Formula	Space group	Functional	Result
LuAsO4	I41/amd	r²SCAN	ρ_calc 6.86 g/cm3; decomposition energy (negative if stable) -210 meV per atom; cohesive energy (E_coh) 5.63 eV per atom
Cs3Au3Bi2	R-3m, No. 166	r²SCAN	ion-clamped dielectric constant (r²SCAN) 8.25